{"compound": "Zn2GeTe4", "space_group": "I-42m", "method": "HSE06", "theoretical lowest direct bandgap [eV]": 1.62, "theoretical band gap including spin-orbit coupling [eV]": 0.86}
{"compound": "PtV12Ge3", "space_group": "Pmmm", "method": "r2SCAN", "mass density [g/cm³]": 7.95, "formation energy with respect to competing phases [meV/atom]": 1, "cohesion energy [eV/atom]": 5.00, "Fermi-level density of states [per eV per atom]": 1.03}
{"compound": "AlCuPu", "space_group": "P-62m", "method": "r2SCAN", "average volume per atom [A^3/atom]": 19.1}
{"compound": "Hf2Co2Zn", "space_group": "P4/mbm", "method": "r2SCAN", "average volume per atom [A^3/atom]": 15.7}